PdNbGe (P-62m, #189); HSE06; electronic density of states near the Fermi level (within about 0.4 eV) 0.550 states/eV per atom
Zr4RuOs3Fe4Sn4 (P-43m); OFR2; electronic density of states near the Fermi level (within about 0.4 eV) 0.315 states/eV per atom
WNb5CN5 (Cm, #8), neutral missing niobium atom (v_Nb) (site 1 of 5), periodic cell with 36 atoms; r2SCAN; electronic density of states near the Fermi level (within about 0.4 eV) 0.233 states/eV per atom
Ti2Cr2AlC3 (P63/mmc), Mn substituting for Cr, 8.33% Mn; PBEsol (remark: doubtful); electronic density of states near the Fermi level (within about 0.4 eV) 0.528 states/eV per atom; degree of spin polarisation around EF 2.86 %; total spin moment per cell 4.636 Bohr magnetons; highest spin magnetic moment among all atomic sites 1.702 Bohr magnetons
Co5Sn7 (I4mm), Fe substituting for Co (9-fold site), 1 in 15; HSE06; electronic density of states near the Fermi level (within about 0.4 eV) 0.353 states/eV per atom
Hf5Sn4 (P63/mcm), neutral Sn-on-Hf antisite (14-fold site), 36-atom cell; PBEsol; electronic density of states near the Fermi level (within about 0.4 eV) 0.510 states/eV per atom
InAu14Pd (Amm2, #38), neutral hydrogen in an interstitial position (H_i), periodic cell with 32 atoms; r2SCAN+SOC; electronic density of states near the Fermi level (within about 0.4 eV) 0.286 states/eV per atom
La2Zn2In3 (P21/m); r2SCAN+D4 (remark: doubtful: the average over energy may be far from the value at the Fermi level itself, and can even change the other way); electronic density of states near the Fermi level (within about 0.4 eV) 0.412 states/eV per atom